Computed values

We ran r²SCAN on Mg2BiO4 (space group Fd-3m) and found that its dω/dP of the highest-frequency phonon is 6.4 cm-1/GPa, its −d ln ω_max/d ln V is 1.37, its minimum mode Grüneisen parameter for frequencies at or above 50 cm-1 is -1.2 and its incompressibility is 134 GPa.
We ran r²SCAN on La2ZnPdO6 (space group P21/c) (at 300 K) and found that its cubic-to-harmonic force ratio in percent at classical thermal displacements is 16, its four-phonon percentage of the total scattering rate of heat-carrying phonons is 6 and its tunnelling contribution as a percentage of thermal conductivity is 11.